DFT results

When Al$_{4}$ZnMgO$_{8}$ [Amm2, #38] is calculated with rigid-ion Morse (force field), the V/N is 8.5 Å³/atom.
We ran HSE06 on a vanadium dopant on a Mo site (next to 4 Nb and 4 W) in Mo$_{4}$W$_{2}$Nb$_{3}$ [P-3m1, #164] (1 in 16) and found that its electronic DOS in a window of about ±0.4 eV centered on the Fermi energy is 0.448 states/eV per atom.
We ran MS0 on VW$_{3}$S$_{7}$Te [P3m1, #156] and found that its electronic DOS in a window of about ±0.4 eV centered on the Fermi energy is 0.102 states/eV per atom, its spin polarisation in the vicinity of the Fermi level is -49.06 % and its maximum local spin moment is 0.896 μB.
When the neutral V$_{Pt}$ defect in Zn$_{3}$PtBa [I4mm, #107] (25-atom cell, from the pure elements) is calculated with LDA (remark: doubtful: it includes the strain energy of another functional's geometry), the formation enthalpy is 1.98 eV.
We ran r²SCAN on the CoRuScP$_{2}$(100) surface [I-4m2, #119] (3.8 Å film) and found that its ⟨d$_{NN}$⟩ is 2.269 Å, its film thickness t from the outermost nuclear positions is 2.974 Å and its shortest nearest-neighbor distance is 2.134 Å.
We ran r²SCAN on V$_{3}$TiN [P4/mmm, #123] (remark: doubtful: the cell and its end members may not have kept one structure) and found that its excess enthalpy over a mechanical mixture of Pm-3m Ti$_{4}$N and Pm-3m V$_{4}$N is -10.41 meV atom⁻¹.
When the Pd$_{Sn}$ defect in chalcopyrite SnZnP$_{2}$ (1 in 8) is calculated with HSE06 (remark: doubtful: it includes the strain energy of another functional's geometry), the substitution energy is 1.86 eV.
We ran r²SCAN on the neutral H$_{i}$ defect in Cu$_{3}$Pd [P6$_{3}$/mmc, #194] (24-atom cell, Pd-rich) and found that its formation enthalpy is 0.24 eV.